When a (110)-oriented surface of triclinic Lu4Hf3O12 (P-1) (thickness t = 7.8 Å) is calculated with r2SCAN, the E_surf is 1.39 J m-2. We ran r2SCAN on tetragonal SrTiN2 (P4/nmm) and found that its volume per atom is 14.5 Å^3/atom.